| formula | symmetry | system | method | remark | result | expt. |
|---|---|---|---|---|---|---|
| Ag2Au5 | R-3m | - | OFR2 | - | density of states within about 0.2 eV of the Fermi level 0.275 states/eV per atom | - |
| VFeCoGa | F-43m | +0.8% [001] uniaxial strain | MS1 | - | density of states within about 0.2 eV of the Fermi level 0.493 states/eV per atom; mean Fermi velocity 2.063 10⁵ m/s; spin polarisation near the Fermi level 99.30 %; largest spin moment on one atom 0.809 μB; energy relative to the unstrained cell 0.137 meV/atom; uniaxial stress, positive in tension 0.457 GPa | - |
| Ti5In | Cmmm | +1.5% [010] uniaxial strain | mBEEF | - | density of states within about 0.2 eV of the Fermi level 1.308 states/eV per atom | - |
| Pb2GeSiP4 | I-4 | on the lattice of Hg2GeSiP4 | DFT (PBEsol) | - | density of states within about 0.2 eV of the Fermi level 0.329 states/eV per atom | - |
| YRu | Pm-3m | -2.25% uniaxial strain along [111] | DFT (PBEsol) | - | density of states within about 0.2 eV of the Fermi level 0.873 states/eV per atom; mean Fermi velocity 5.436 10⁵ m/s; energy relative to the unstrained cell 2.921 meV/atom; uniaxial stress, positive in tension -2.417 GPa | - |
| Ni4BSi | P4/mmm | - | HSE06 hybrid DFT | - | density of states within about 0.2 eV of the Fermi level 0.160 states/eV per atom | - |
| MoPt3Cu2 | P4/mmm | +1% biaxial strain in the (001) plane | r2SCAN meta-GGA | - | density of states within about 0.2 eV of the Fermi level 0.587 states/eV per atom; energy relative to the unstrained cell 2.322 meV/atom; mean in-plane stress, positive in tension 2.339 GPa | - |
| Ga | Pa-3 | - | HSE06 hybrid DFT | doubtful | density of states within about 0.2 eV of the Fermi level 0.355 states/eV per atom | - |
| CuBi | Pmma | - | DFT-LDA | - | density of states within about 0.2 eV of the Fermi level 0.350 states/eV per atom | - |
| Nb4Al3 | I4/mmm | - | mTASK | - | density of states within about 0.2 eV of the Fermi level 0.783 states/eV per atom | - |
| Co3PdNi2 | P2/m | - | r2SCAN+rVV10 | - | density of states within about 0.2 eV of the Fermi level 0.702 states/eV per atom; spin polarisation near the Fermi level -62.26 %; largest spin moment on one atom 2.049 μB | - |
| Ag2Ni | P-3m1 | - | SOGGA11 | - | density of states within about 0.2 eV of the Fermi level 0.821 states/eV per atom; mean Fermi velocity 3.822 10⁵ m/s; shear modulus (Hill average) 35.08 GPa; Young's modulus (Hill average) 94.34 GPa; elastic constant C11 167.1 GPa; elastic constant C12 79.55 GPa | - |
| NiPdSi2 | P4mm | - | r2SCAN meta-GGA | - | density of states within about 0.2 eV of the Fermi level 0.269 states/eV per atom; mean Fermi velocity 6.637 10⁵ m/s | - |
| Ba2PtFeZn6 | Fm-3m | under 8 GPa | r2SCAN meta-GGA | - | density of states within about 0.2 eV of the Fermi level 0.445 states/eV per atom | - |
| A15 Mo3Si | - | - | DFT (PBEsol) | - | density of states within about 0.2 eV of the Fermi level 0.490 states/eV per atom; shear modulus (Hill average) 139.6 GPa; Young's modulus (Hill average) 356.9 GPa; elastic constant C11 502.1 GPa; elastic constant C12 151.6 GPa; elastic constant C44 119.8 GPa | Young's modulus 304.11 GPa, C11 505 GPa (single crystal, nanoindentation), C44 130 GPa (single crystal, nanoindentation) |
| Hg2AgSb | Amm2 | - | DFT-LDA | - | density of states within about 0.2 eV of the Fermi level 0.146 states/eV per atom | - |
| EuNiCu2 | R3m | - | r2SCAN meta-GGA | - | density of states within about 0.2 eV of the Fermi level 1.845 states/eV per atom; mean Fermi velocity 1.343 10⁵ m/s; spin polarisation near the Fermi level 77.59 %; largest spin moment on one atom 6.494 μB | - |
| Al6Te2S | C2/m | - | r2SCAN meta-GGA | - | density of states within about 0.2 eV of the Fermi level 0.339 states/eV per atom | - |
| Zr2I4BrCl | Pm | at 1.5 GPa | rev-vdW-DF2 | - | density of states within about 0.2 eV of the Fermi level 0.455 states/eV per atom | - |
| Nb2V3Fe | R-3m | under biaxial strain of +0.8% in the (0001) plane | SCAN+rVV10 | - | density of states within about 0.2 eV of the Fermi level 0.826 states/eV per atom | - |
| Ca2Au2Ga3Al | Cm | at 8 GPa | DFT (PBEsol) | - | density of states within about 0.2 eV of the Fermi level 0.296 states/eV per atom | - |
| Cd5Sn3 | P4/mmm | with the lattice vectors of In5Sn3 | r2SCAN meta-GGA | doubtful | density of states within about 0.2 eV of the Fermi level 0.424 states/eV per atom | - |
| Zn4NiCuGa2 | P4/mmm | - | HISS | - | density of states within about 0.2 eV of the Fermi level 0.219 states/eV per atom | - |
| FeB | P-6m2 | +1.5% [1-100] uniaxial strain | DFT-LDA | - | density of states within about 0.2 eV of the Fermi level 0.445 states/eV per atom; mean Fermi velocity 3.619 10⁵ m/s; energy relative to the unstrained cell 2.116 meV/atom; uniaxial stress, positive in tension 5.814 GPa | - |
| InNi5 | P-62m | - | r2SCAN meta-GGA | - | density of states within about 0.2 eV of the Fermi level 1.205 states/eV per atom; spin polarisation near the Fermi level -62.67 %; largest spin moment on one atom 0.610 μB | - |
| TiRu3 | Imm2 | - | DFT (PBEsol) | - | density of states within about 0.2 eV of the Fermi level 0.963 states/eV per atom; mean Fermi velocity 3.680 10⁵ m/s | - |
| VCo3 | Pm-3m | - | DFT-LDA | - | density of states within about 0.2 eV of the Fermi level 0.839 states/eV per atom; mean Fermi velocity 2.878 10⁵ m/s | - |
| BaAg2MnS4 | I222 | - | r2SCAN meta-GGA | - | density of states within about 0.2 eV of the Fermi level 0.352 states/eV per atom; spin polarisation near the Fermi level 77.90 %; largest spin moment on one atom 3.267 μB | - |
| Ba2IrPtO6 | P-3m1 | - | DFT-LDA | - | density of states within about 0.2 eV of the Fermi level 0.784 states/eV per atom | - |
| La2Ni4GaAl3 | P-4m2 | with the lattice vectors of La2Pt4GaAl3 | DFT (PBEsol) | - | density of states within about 0.2 eV of the Fermi level 0.964 states/eV per atom | - |
| W2MnTe4Se2 | P3m1 | - | r2SCAN+rVV10 | not the ground state | density of states within about 0.2 eV of the Fermi level 0.164 states/eV per atom; spin polarisation near the Fermi level 89.36 %; largest spin moment on one atom 3.632 μB | - |
| WNi4 | I4/m | on the lattice of MnNi4 | BEEF-vdW | - | density of states within about 0.2 eV of the Fermi level 0.896 states/eV per atom | - |